When NdRh2Sn4 in #62 is calculated with r²SCAN, the mass density is 9.13 g/cm^3, the ΔE vs. competing phases is -11 meV atom⁻¹ and the density of states at the Fermi level is 0.30 per eV per atom.
When the B_Si defect in SiO2 in #72 is calculated with the study of a defect (r2SCAN, against HSE06's band edges, with one trapped carrier's self-interaction removed), the ΔHf of the defect at EF = E_VBM + Eg/2 in its most favorable growth limit is 0.70 eV.